{"formula": "CoBe2CuO4", "sg": "P63/mmc, No. 194", "xc": "r²SCAN+U", "G [GPa]": 107, "Young's modulus [GPa]": 274}
{"formula": "V2CrLiS4", "sg": "P3m1, No. 156", "xc": "HSE06 hybrid DFT", "theoretical Eg^dir [eV]": 0.27}
{"formula": "NOB2F7", "sg": "P21, No. 4", "case": "(120) surface", "xc": "r²SCAN+rVV10", "surface energy [J/m^2]": 0.17}
{"formula": "Cu2CdO4", "sg": "P2/c", "xc": "r²SCAN+rVV10", "bulk modulus [GPa]": 85}
{"formula": "Y3N2Cl", "sg": "P63/mmc, No. 194", "xc": "r2SCAN meta-GGA", "degree of current spin polarization (negative when minority-spin dominated) [%]": 0.00, "smallest unscreened plasma frequency for any polarisation direction [eV]": 1.35, "highest Drude plasma frequency along any direction [eV]": 3.44, "resistivity–mean free path product [10⁻¹⁶ Ω m²]": 26.5, "ρλ figure of merit along the optimum axis [10⁻¹⁶ Ω m²]": 19.1, "ρ0λ along the worst transport axis [10⁻¹⁶ Ω m²]": 120.6}
{"formula": "Ni3InGaGe", "sg": "P-6m2", "xc": "r2SCAN meta-GGA", "mean atomic volume [Å³/atom]": 14.7}
{"formula": "rutile-type RhO2", "xc": "phonons alone in PBEsol, at 300 K", "electron mean free path λ (300 K) [nm]": 11.8}
{"formula": "HgCu2SiSe4", "sg": "I-42m, No. 121", "xc": "r2SCAN meta-GGA", "density [g/cm³]": 6.20, "ΔE vs. competing phases [meV atom⁻¹]": -5, "atomisation energy per atom [eV/atom]": 3.23, "observed": "HgCu2SiSe4 (wurtz-stannite, Pmn21): density = 6.248 g/cm³ (300 K, X-ray)"}
{"formula": "TaZn2", "sg": "Fd-3m", "case": "(211) surface", "xc": "r²SCAN+rVV10", "work function φ [eV]": 4.12}
{"formula": "As2O2S", "sg": "P1, No. 1", "xc": "HSE06 hybrid DFT", "theoretical Eg^dir [eV]": 3.38}
{"formula": "SiC", "sg": "P-3m1, No. 164", "xc": "TASK", "theoretical E_gap [eV]": 2.18, "observed": "SiC (2H, P63mc): band gap = 3.3 eV (indirect)"}
{"formula": "HgSe7", "sg": "P3121", "xc": "r²SCAN+rVV10", "magnetization M [μB per atom]": 0.00}
{"formula": "AlZn2Nb", "sg": "P4/mmm, No. 123", "xc": "r2SCAN meta-GGA", "bulk modulus [GPa]": 137}
{"formula": "SnNb2WO8", "sg": "Amm2", "xc": "r2SCAN meta-GGA", "mean atomic volume [Å³/atom]": 13.3}
{"formula": "BeYSi", "sg": "P-6m2, No. 187", "xc": "r2SCAN meta-GGA", "magnetization M [μB per atom]": 0.00}
{"formula": "Ir2LaSi2", "sg": "I4/mmm, No. 139", "xc": "r2SCAN meta-GGA", "magnetization M [μB per atom]": 0.00}
{"formula": "Nb3Zr3C", "sg": "Fd-3m, No. 227", "case": "spin-orbit: if heavy", "xc": "r²SCAN with the coupling to phonons", "electronic heat capacity coefficient calculated with r2SCAN, after any correction for spin-orbit interaction [mJ/(mol K²)]": 53.02}
{"formula": "Ti7La4Pb4O24", "sg": "P3, No. 143", "case": "gap: own, wavelength: 775, thickness: 500", "xc": "r²SCAN with independent particles and r²SCANh's gap, at long wavelengths", "long-wavelength refractive index (IPA)": 2.43, "static birefringence Δn (IPA)": 0.095}
{"formula": "Th3Al2Be3O12", "sg": "Ia-3d, No. 230", "xc": "HSE06 hybrid DFT", "theoretical Eg^dir [eV]": 4.54, "theoretical E_gap with SO coupling [eV]": 4.47}
{"formula": "Ta2CdO6", "sg": "R3, No. 146", "xc": "r²SCANh, of the electrons alone, at long wavelengths", "refractive index anisotropy (Δn)": 0.032, "refractive index": 2.185}
{"formula": "rutile HfO2", "sg": "P42/mnm", "case": "temperature: 300", "xc": "Boltzmann equation in r²SCAN", "average lattice thermal conductivity at 300 K from the Boltzmann transport equation with r2SCAN [W m-1 K-1]": 26.39, "r2SCAN phonon thermal conductivity κph in the direction of poorest heat conduction at 300 K [W m-1 K-1]": 22.4, "lattice thermal conductivity anisotropy ratio κ_max/κ_min at 300 K (BTE, r2SCAN)": 1.54, "mean relative phonon linewidth at 300 K (BTE, r2SCAN) [%]": 1.43, "off-diagonal share of the lattice thermal conductivity at 300 K from r2SCAN Boltzmann transport [%]": 0.80, "observed": "HfO2 (phase not stated): thermal conductivity = 1.7 W/(m K) (298 K, typical insulator ceramic, specific gravity 9.0)"}
{"formula": "Bi2Sn3Pt4Hf3Sc2CaTe", "sg": "P-4m2, No. 115", "xc": "r2SCAN meta-GGA", "G [GPa]": 42, "Young's modulus [GPa]": 110}
{"formula": "GeSe", "sg": "C2/m", "xc": "r²SCAN with spin-orbit coupling", "Eg (r2SCAN+SOC) [eV]": 0.00}
{"formula": "VSi2N4", "sg": "P63/mmc, No. 194", "xc": "r²SCAN+rVV10", "mean atomic volume [Å³/atom]": 9.9}